Computed values

Ti2BeB3 (P6/mmm); r²SCAN; ΔEf: -0.86 eV atom⁻¹